Simulation summary

HSE06 gives the (010) surface plane of LaYIrGa [Amm2, no. 38] (4.2 Å film) a calculated energy gap of 0.00 eV.